Simulation summary

Crystal, Space group, Case, Theory, Remark, Result
reaction Ru(PhEt)(chd)(g) + 16 O3(g) → Ru(s) + C6H6(g) + 8 CO2(g) + 6 H2(g) + 16 O2(g), -, "PhEt: ethylbenzene, chd: 1,3-cyclohexadiene", CCSD(T) with measured sublimation enthalpies, -, reaction enthalpy at 298 K -57.54 eV
a-Al2O3 functionalized with OH at 7.2 groups/nm², -, "C atom (in CHF2; bonded to H and 2 F, and to O of the surface) of reacted CF2 (turned into CH2F2O (with H2O from the slab, with no bond to the surface)), surface concentration Γ = 0.90 nm⁻²", r2SCAN ΔSCF on r2SCAN+rVV10 geometries, "its lab check passed, but had no case like this; one small patch, and a learned potential made the glass; the surface is metastable, as it has a lower form; other products may be lower", "core-level C 1s binding energy (from the vacuum level of the adsorbate-free surface, calibrated to one measured line) 297.46 eV"
bare RuAl(110), -, "C atom (in C6H15O3Si; bonded to 2 H, O and C; one of 3 alike) of reacted Si(OEt)4 (split into C6H15O3Si (on Al and Ru) and C2H5O (on Al and Ru)), coverage 1.00 per nm²", r2SCAN ΔSCF on r2SCAN+rVV10 geometries, "its lab check passed, but had no case like this; other products may be lower", "core-level C 1s binding energy (from the Fermi level, calibrated to one measured line) 286.67 eV"
CO adsorbed on a free monolayer of MoS2, -, "coverage 0.72 per nm², intact", RPA+rSE@PBEsol//r2SCAN+rVV10, not checked against measurements, adsorption energy (negative if bound) -0.09 eV
Ni1 Si1, Pnma, Sn_Si, r2SCAN meta-GGA, not checked against measurements, solution energy (against bulk Sn and bulk Si) 1.29 eV
Al(acac) adsorbed on Mo(111), -, acac: acetylacetonate, RPBE//rev-vdW-DF2, the same calculation in rev-vdW-DF2 missed its lab check, "formation energy (against Al(s), CH4(g), H2O(g) and H2(g)) 3.57 eV"
"Si(100)-(2×1), with one H on each dimer atom, after replacing 6.8 H per nm² by Cl", -, "reaction H(surface) + 1/2 Cl2(g) → Cl(surface) + 1/2 H2(g), 1.18 nm² cell", HSE06//r2SCAN+rVV10, r2SCAN+rVV10 missed its lab check on metals, mean reaction energy (from zero up to this coverage) -1.58 eV
low-density a-InGaZnO4 (ρ = 4.75 g/cm³), -, "O atom (bonded to 2 In and 1 Zn at 1.89 to 2.11 Å), undefected host, quenched structure no. 8", HSE06 on r2SCAN geometries, such values missed their lab check; a learned potential made the glass, quadrupole coupling C_Q of ¹⁷O 4.74 MHz
gas-phase reaction [Ge(NH2)2]2 → 2 Ge(NH2)2, -, -, a collision-limit estimate on ωB97M(2)//PBE0-D3(BJ), not checked against measurements, log10 of an upper bound on the high-pressure rate constant in s⁻¹ (200 °C) 10.8; log10 of an upper bound on the high-pressure rate constant in s⁻¹ (300 °C) 12.2
perovskite SrTiO3 with 4 Sr replaced by Ca in a supercell of 8 formula units, -, "one quasi-random cell, (001) film clamped to the lattice of SrVO3, space group Pm, pseudocubic axes a ≤ b, single domain at 0 K and fixed strain", DFT (PBEsol), "the same calculation in r2SCAN+rVV10 missed its lab check; the perovskite cell's tilts and polarity may come from its cation order; for one orientation of the dopants; the cell is polar, so this may be a frozen ferroelectric's response; omits the quantum motion that keeps real SrTiO3 non-polar", mean static permittivity 114; static permittivity normal to the film 50.6; static permittivity along a 131; static permittivity along b 160; static permittivity along c 50.6
Ga1 N1, -, "v_Ga-F_i associate, charge +1, spin 3/2, about C3v symmetry, nucleus: F with 1 N at 1.46 Å, part of the defect, 2.58 Å from the atom with the most spin", HSE06 hybrid DFT, a state with opposed spins is lower; the ground state is unsure, net spin on the atom (in its Voronoi cell) 0.068 electrons; net s spin on the atom (in its PAW sphere) 0.005 electrons; net p spin on the atom (in its PAW sphere) 0.036 electrons
gas-phase bond fission of InOF yielding InF + O, -, -, PBE0-D3(BJ)//ωB97X-D3(BJ), not checked against measurements, bond dissociation energy at 0 K 1.89 eV
an isolated pair of neutral He and Sb atoms, -, "lowest electronic state found, head-on collision, by centre-of-mass energy", scalar-relativistic r2SCAN, not checked against measurements, distance of closest approach (at 1 eV) 2.132 Å; distance of closest approach (at 3 eV) 1.611 Å; distance of closest approach (at 10 eV) 1.210 Å; distance of closest approach (at 30 eV) 0.948 Å; distance of closest approach (at 100 eV) 0.681 Å; distance of closest approach (at 300 eV) 0.4612 Å
B-Nb2O5, C2/c, "P_O, 4e site, 2-fold Nb coordination, ⟨d⟩ = 1.93 Å", r2SCAN with HSE06 band edges, a lower state may be missing; such peaks were too low in GaN; this method missed its lab check on levels, emission peak if radiative (hole capture at charge -1) 2.07 eV
the gas-phase reaction GeHBr3 → GeBr3 + H, -, -, a collision-limit estimate on ωB97M-V//PBE0-D3(BJ), not checked against measurements, log10 of an upper bound on the high-pressure rate constant in s⁻¹ (200 °C) -17.4; log10 of an upper bound on the high-pressure rate constant in s⁻¹ (300 °C) -11.4; log10 of an upper bound on the high-pressure rate constant in s⁻¹ (400 °C) -7.2
electron-induced heterolytic cleavage GeF2I2 → GeFI2⁺ + F⁻ in the gas phase, -, -, CCSD(T)//ωB97X-D3(BJ), not checked against measurements, thermochemical threshold energy at 0 K 9.71 eV
c-BAs, -, "P_As, neutral point defects, number density 1·10²⁰ cm⁻³", HSE06 (partly with r2SCAN force constants) + T-matrix and Boltzmann transport, the same calculation in r2SCAN missed its lab check, mean phonon-defect scattering rate (1.5 THz) 0.072 ns⁻¹; mean phonon-defect scattering rate (2 THz) 0.23 ns⁻¹; mean phonon-defect scattering rate (3 THz) 1.2 ns⁻¹; mean phonon-defect scattering rate (4 THz) 4.7 ns⁻¹; mean phonon-defect scattering rate (6 THz) 33 ns⁻¹; mean phonon-defect scattering rate (8 THz) 54 ns⁻¹
amorphous oxide with a metal composition of In:Ga:Zn = 1:2:1, -, "In atom (bonded to 6 O; 4.00 Å from the defect) at an O vacancy holding one H (charge -1; as H on metal; the missing O was bonded to 1 In and 2 Ga; nearest metals In at 1.6 Å, Ga at 1.7 Å, Ga at 2.0 Å, Zn at 3.4 Å and In at 3.8 Å)", r2SCAN meta-GGA, "not checked against measurements; a learned potential made the glass; metals trap two of the electrons, and in HSE06 such forms are almost never as stable as charge +1; without the cell's charged background, about 0.2 eV higher per unit of positive charge; with the core hole its sign may differ", initial-state In 1s binding-energy shift (relative to its element's mean in the defect-free film) -0.67 eV; initial-state In 1s binding-energy shift (relative to the same atom without the defect) 0.07 eV
cubic BP, -, "Ti_B, relaxed off-site Ti configuration, +1 charge state", r2SCAN meta-GGA, -, displacement of Ti from the lattice site 0.84 Å
clean Sb-terminated Si(001)-(2×1), -, "neutral Ge atom on Si's site, surface supercell of 2.36 nm²", HSE06-D3(BJ)//r2SCAN+rVV10, r2SCAN+rVV10 missed its lab check, segregation energy from the ninth atomic layer to the second atomic layer (negative if favourable) -0.05 eV; segregation energy from the ninth atomic layer to the third atomic layer (between the dimer rows) (negative if favourable) -0.03 eV; segregation energy from the ninth atomic layer to the fourth atomic layer (between the dimer rows) (negative if favourable) -0.04 eV; segregation energy from the ninth atomic layer to the fourth atomic layer (under a dimer row) (negative if favourable) 0.03 eV; segregation energy from the ninth atomic layer to the sixth atomic layer (negative if favourable) 0.00 eV
polar orthorhombic (Pca21) Hf0.5Zr0.5O2 with Be on 3.12% of the cation sites and compensating vacancies on 1.56% of the O sites, -, "(111) film at -2% biaxial strain, one quasi-random Zr16Hf15BeO63 cell, single domain, axis 1 the long one and 3 along the polarization as counted from fluorite", r2SCAN meta-GGA, not checked against measurements, "piezoelectric constant d33,f of a clamped film (along its normal) -3.83 pm/V"
HfO2 (polar orthorhombic Pca2₁) doped with Ba on 3.12% of the cation sublattice and charge-balanced by vacancies on 1.56% of O sites, -, "-1% biaxially strained (111) film, disorder represented by a single Hf31BaO63 SQS, concerted polarization flip via Pbcm as the oxygens pass between cations from one side of their plane to the other", HSE06 on r2SCAN+rVV10 geometries, not checked against measurements, switching barrier 173.7 meV per formula unit
gas-phase ion-pair formation e⁻ + GaMe(OSiH3) → GaMe⁺ + SiH3O⁻ + e⁻, -, -, ωB97M-V//ωB97X-D3(BJ), not checked against measurements, thermochemical threshold energy at 0 K 7.70 eV
"Ta(NMe2)5 adsorbed on 4H-SiC(0001), with one OH on each top Si atom", -, molecularly adsorbed at 1.02 per nm², r2SCAN+rVV10, not checked against measurements; an idealized termination, adsorption energy (negative if bound) -0.81 eV